gas-phase ion-pair formation e⁻ + SnH2(SiH3) → SnH2⁺ (as loosely held pieces) + SiH3⁻ + e⁻ | PBE0-D3(BJ)//ωB97X-D3(BJ) (remark: not checked against measurements) | minimum energy thermochemically required for the reaction at 0 K: 8.23 eV
gaseous AsOF2, name: difluorooxoarsenic | ωB97M-V without VV10//ωB97X-D3(BJ) | net dipole moment: 2.07 D
W adatom on pristine freestanding monolayer h-BN, adsorption geometry, 72-atom sheet under periodic boundary conditions | r²SCAN+rVV10 | HOMO energy relative to the vacuum level on the atom's side: -3.88 eV | E$_{LUMO}$ vs. vacuum level on the side with the atom: -1.95 eV
elementary step CH$_{2}$C* → CHC* + H* on β-Mo$_{2}$N(001) (Mo/N termination) | optB88-vdW//rev-vdW-DF2 (remark: not checked against measurements) | ΔE$_{r}$ (each adsorbed species calculated separately): 0.46 eV
elementary step CH$_{3}$C* → CH$_{2}$C* + H* on the Al-terminated (110) surface of γ-TiAl | RPBE//rev-vdW-DF2 | E$_{a}$ from the adsorbed reactant: 1.01 eV
amorphous InGaZnO$_{4}$ quenched at 3 K/ps, Zn atom (bonded to 5 O at 1.96 to 2.36 Å), non-defective cell, melt-quench realization 5 | DFT-r2SCAN (remark: such values missed their lab check; a learned potential made the glass) | ⁶⁷Zn NMR quadrupolar coupling parameter C_Q: 27.2 MHz | asymmetry parameter η of the electric field gradient tensor: 0.28
β-trisilicon tetranitride (No. 176), antisite N on the Si sublattice, lowest-energy structure taken separately for each charge | DFT-HSE06 (remark: not checked against measurements) | (0/-) acceptor level above the valence band: 2.28 eV | pressure coefficient of the (0/-1) charge transition level with respect to the valence band edge: 49 meV/GPa | shift per unit pressure of the (0/-1) trap depth measured from the conduction band edge, E$_{C}$ − E$_{T}$: -35 meV/GPa
transfer of one chlorine atom from adsorbed Al(CH$_{3}$CH(CH$_{2}$)CH$_{3}$)Cl$_{2}$ to the Al/Ni-terminated NiAl(110) surface leaving adsorbed Al(CH$_{3}$CH(CH$_{2}$)CH$_{3}$)Cl | harmonic transition-state theory on rev-vdW-DF2 (remark: this method missed its lab check on barriers) | log10(k$_{1}$/s⁻¹), forward step, T = 200 °C: 8.3 | log10(k$_{1}$/s⁻¹), forward step, T = 300 °C: 9.1 | log10(k$_{1}$/s⁻¹), forward step, T = 400 °C: 9.7 | log10 of the site-normalized backward rate constant in s⁻¹ at unit coverages, 300 °C: 11.7 | log10 of the fraction of gas-phase collisions with the surface that lead to reaction at 300 °C: 0.0
non-crystalline In–Ga–Zn oxide with [In]:[Ga]:[Zn] = 2:1:2, O atom (bonded to 2 In and 2 Zn; 3.44 Å from the defect) at interstitial H (charge +1; as a hydroxyl; nearest metals Ga at 2.3 Å, Zn at 2.5 Å, In at 2.5 Å, Ga at 2.6 Å and Zn at 2.9 Å) | DFT-r2SCAN (remark: not checked against measurements; a learned potential made the glass; without the cell's charged background, about 0.2 eV higher per unit of positive charge; with the core hole its sign may differ) | initial-state O 1s core-level binding energy shift relative to the O average in the defect-free film: 0.43 eV | initial-state oxygen 1s core-electron binding energy minus that of the same atom without the defect: 0.25 eV
non-crystalline In–Ga–Zn oxide with [In]:[Ga]:[Zn] = 1:1:4, O atom (bonded to 4 Zn; 3.17 Å from the defect) at an O vacancy holding two H (charge +2; as one H on metal and a hydroxyl; the missing O was bonded to 4 Zn; nearest metals Zn at 2.0 Å, Zn at 2.3 Å, Zn at 2.3 Å, Zn at 2.3 Å and Zn at 3.5 Å) | LAK on r²SCAN geometries (remark: such values missed their lab check; a learned potential made the glass) | ¹⁷O QCC (C_Q): -3.00 MHz
the aqueous equilibrium [Fe(H2O)6]³⁺ + CO3²⁻ ⇌ [Fe(HCO3)(OH)(H2O)4]⁺ + H2O, ligand, in any protonation state: carbonate | r²SCAN-D4/SMD//B3LYP-D4 with 12 explicit outer waters (remark: the same calculation in ωB97M-V/SMD missed its lab check; the method's mean absolute error on like measurements is 1.9 log units) | decadic logarithm of the complexation constant at 25 °C: 12.5
gas-phase protolysis Ru(EtCp)2 + HI → Ru(EtCp)I + EtCpH, EtCpH: 1-ethylcyclopentadiene | PBE0-D3(BJ)//ωB97X-D3(BJ) (remark: the same calculation in ωB97M-V missed its lab check on activation energies; the saddle lies below the separated products) | enthalpy barrier at 298 K with respect to the free reactants on the singlet potential energy surface: 92.7 kJ/mol
RuCl(CO)$_{2}$* on mixed Ru/Si-terminated RuSi(110) (CsCl structure) | rev-vdW-DF2 | r(Ru–Cl) within the adsorbate: 2.37 Å
(100)-oriented β-ZrF$_{4}$ surface, ligand transfer F* + AlCl(CH3)2 → CH3* + AlFCl(CH3), which hands CH3 to a top Zr atom (originally bonded to 6 F), 1.54 nm² surface cell | r²SCAN+rVV10 | length of the newly formed C-Zr bond in the product: 2.17 Å
AlN (aluminium nitride) (No. 186), ordered alloy formed by replacing 1 out of every 8 Al atoms with Mn, B4 parent lattice, cell formula Al$_{7}$MnN$_{8}$, cell symmetry P3m1, total charge 0, shear plane (10$\bar{1}$0), shear direction [$\bar{1}$2$\bar{1}$0], all other stresses zero | RPBE | true (Cauchy) shear stress when sheared by 1.4%: 1.19 GPa | true (Cauchy) shear stress when sheared by 3.5%: 2.95 GPa | true (Cauchy) shear stress when sheared by 7%: 5.94 GPa | true (Cauchy) shear stress when sheared by 10.5%: 8.83 GPa | true (Cauchy) shear stress when sheared by 14%: 11.2 GPa | true (Cauchy) shear stress when sheared by 17.5%: 13.0 GPa
gas-phase reaction GaH2(NiPr2) → GaH3 + iPrN=CMe2 | ωB97M-V//PBE0-D3(BJ) (remark: not checked against measurements) | ΔH_298K for the reaction: 115.5 kJ/mol | free energy change ΔG for the reaction at 298 K, 1 bar: 64 kJ/mol | free energy change ΔG for the reaction at 500 K, 1 bar: 29 kJ/mol | free energy change ΔG for the reaction at 700 K, 1 bar: -5 kJ/mol
BCl⁻ formation by electron attachment to gas-phase BHCl with loss of a neutral hydrogen atom | CCSD(T)//ωB97X-D3(BJ) (remark: not checked against measurements) | minimum energy thermochemically required for the reaction at 0 K: 2.70 eV
hexagonal Ru (elemental ruthenium) (No. 194), [1$\bar{2}$10] step (for a miscut toward (10$\bar{1}$0)) on the (10$\bar{1}$1) surface, (20$\bar{2}$1) vicinal slab, no reconstruction, step height 1 layer, terrace width 8.5 Å, short first interlayer spacing on the terrace, second-lowest-energy step-edge termination (PBEsol), minimum coordination number 6 at Ru, evaluated at the Ru site of coordination number 6 within 3.15 Å | DFT-PBEsol | atomic shift from the bulk-truncated position perpendicular to the vicinal plane (positive toward the vacuum): -0.15 Å | mean signed deviation of bond lengths from their bulk values: -2.7 % | centre of the occupied d band (ε$_{d}$ − E$_{F}$): -2.33 eV
single gas-phase pair of neutral Ca and Ti atoms, lowest-energy state found, with respect to the isolated atoms | scalar-relativistic Hartree-Fock (remark: not checked against measurements) | pair potential V(r) at r = 0.5 Å: 912.3 eV | pair potential V(r) at r = 0.6 Å: 542.4 eV | pair potential V(r) at r = 0.7 Å: 325.1 eV | pair potential V(r) at r = 0.8 Å: 197.7 eV | pair potential V(r) at r = 0.9 Å: 127.7 eV | pair potential V(r) at r = 1 Å: 86.97 eV
tricarbonyl(2,3-dimethylbutadiene)ruthenium adsorbed on W(110), with half a layer of O in threefold hollows (2×1), intact molecule, surface coverage 0.88 nm^-2 | r²SCAN+rVV10 (remark: at best metastable, as a reacted form is lower in r2SCAN+rVV10) | min. d(C–W), adsorbate C to surface W: 2.19 Å | min. d(O–W), adsorbate O to surface W: 2.12 Å | largest C-O bond length change, adsorbed minus free molecule: 0.217 Å | largest Ru-C bond length change, adsorbed minus free molecule: 0.134 Å | maximum change in C–C bond length upon adsorption: -0.039 Å
gaseous AlH2Et | PBE0-D3(BJ) | central-atom-to-ligand Al-H distance: 1.591 Å | central-atom-to-ligand Al-C distance: 1.957 Å | central Al atomic charge from intrinsic atomic orbitals: 0.84 e | QTAIM charge on the central Al: 2.24 e
gas-phase dissociative ionization e⁻ + Sn(NEtMe)4 → Sn(NEtMe)3 + NEtMe⁺ (rearranged) + 2 e⁻ | PBE0-D3(BJ)//ωB97X-D3(BJ) (remark: not checked against measurements) | minimum energy thermochemically required for the reaction at 0 K: 7.48 eV
gas-phase ion-pair formation e⁻ + Si(vinyl)Cl2 → Si(vinyl)Cl⁺ + Cl⁻ + e⁻ | B2GP-PLYP-D3(BJ)//ωB97X-D3(BJ) (remark: not checked against measurements) | minimum energy thermochemically required for the reaction at 0 K: 8.14 eV
gas-phase reaction between Pt(CH$_{3}$)$_{2}$(CO)$_{2}$ and SiH$_{2}$ yielding the insertion product Pt(SiH$_{2}$CH$_{3}$)(CH$_{3}$)(CO)$_{2}$ | ωB97X-D3(BJ) | internuclear distance R(Pt-C) of the ruptured bond in the reaction product: 3.52 Å | BO_Mayer(Pt–C) of the broken bond in the product: 0.00 | length of the newly formed Pt–Si bond in the product: 2.37 Å | Mayer bond order of the new Pt-Si bond in the product: 0.80 | length of the newly formed Si–C bond in the product: 1.88 Å | Mayer bond order of the new Si-C bond in the product: 1.11
the gas-phase reaction CH3NHCH2CH2N(CH3)CH3 → CH3N(CH3)CHCH2 + CH3NH2 | PBE0-D3(BJ) (remark: the same calculation in ωB97M-V missed its lab check on main-group barriers) | enthalpy barrier at 298 K for one step: 258.2 kJ/mol | activation entropy at 298 K and 1 bar (one step): -8 J/(mol K)
Zn adatom on freestanding h-BN monolayer with one missing hexagonal ring (six atoms), at its adsorption site | r²SCAN+rVV10 | net Bader charge of Zn: 0.64 e | local magnetic moment on the Zn atom from Hirshfeld partitioning: 0.00 μB | N↑ − N↓: 0 μB | minimum Zn–N distance: 2.00 Å | minimum Zn–B distance: 2.00 Å
amorphous SiO$_{2}$ surface at a coverage of 4.1 OH per nm², surface O atom (bonded to Si, and to W of the adsorbate; 0.4 Å below the adsorbate-free surface's top heavy atom; one of 3 alike) beside the adsorbed product of the step O-H* + (O)2WF4* → (O)3WF3* + HF (earlier: WF6 binds at O-H and loses F as HF, then the grafted group loses F as HF to another O-H), adsorption density 0.69 nm⁻² | r²SCAN ΔSCF on r²SCAN+rVV10 geometries (remark: its lab check passed, but had no case like this; one small patch, and a learned potential made the glass; the surface is metastable, as it has a lower form; the product may have lower forms) | O 1s BE (vs. E$_{vac}$ of the adsorbate-free surface, one-point calibration to experiment): 537.77 eV | ΔBE(O 1s) vs. the substrate peak: -0.43 eV | initial-state term of ΔE$_{B}$(O 1s) relative to the substrate line: 0.39 eV | final-state component of the O 1s CLS (referenced to the substrate line): -0.82 eV
the reaction CH2C(CH2)NH* → CH2C(CH2)N* + H* on Si-terminated NiSi2(111) | optB88-vdW//rev-vdW-DF2 (remark: the same calculation in rev-vdW-DF2 missed its lab check) | E$_{a}$ from the adsorbed reactant: 1.39 eV
In_Al near the a-Al$_{2}$O$_{3}$/a-InGaZnO$_{4}$ interface, d = 0.2 Å from interface 1 into a-InGaZnO$_{4}$, local coordination 5 × O | DFT-HSE06 (remark: one site in one model; a metastable level; this method missed its lab check; includes rebonding) | configuration-coordinate difference ΔQ between the +2 and +1 charge states: 10.6 amu^½ Å
thermal Ir ALD process (precursor: Ir(CH2CHCHCH2)(C5H5), reactant: H$_{2}$O, substrate: Ir(211)), doses: 10 Pa for 2 s then 100 Pa for 10 s, with 5 s purges | a mean-field microkinetic model on rev-vdW-DF2 (worse than guessing on published processes) (remark: this model missed its lab check; every site acts as a step edge in the model; the precursor already loosens a ligand as it lands; the model has no sink for the precursor's carbon, so any that stays limits growth; rests on which adsorbates are assumed to crowd each other; the precursor may go on decomposing, so the real window may end far lower; the film may be impure) | T$_{low}$ of the atomic layer deposition window, scanned from 50 to 400 °C: 350 °C
single Te atom adsorbed on a suspended 2H-WTe$_{2}$ monolayer | rev-vdW-DF2 | stable charge state at midgap Fermi level: 0.00 e
(0001) surface of α-Al$_{2}$O$_{3}$ with 10.2 HCl per nm² adsorbed on the clean surface, removal of one surface atom as AlCl3(g), 1.37 nm² surface cell | r²SCAN+rVV10 (remark: not checked against measurements; a rebuilt layer, which a real surface needn't reach; an upper bound) | E$_{removal}$ (easiest site found, any ligands from the surface): 1.25 eV